Compound	Symmetry	Theory	Remark	Relative energy E_rel (reference: I-42m ordering) [meV/atom]
Al4PAs3	Pmm2	GFN1-xTB (tight binding)	-	2.164
monoclinic In4As3Sb	Pc, #7	PBE+D3	doubtful: it includes the strain energy of another functional's geometry	1.365